Computed values

We ran PBE on Ba2CdP2 [Cmc21] and found that its formation energy is -0.9 eV atom⁻¹.
When As2Hf3 [Pnma, no. 62] is calculated with r2SCAN, the calculated energy band gap is 0.0 eV.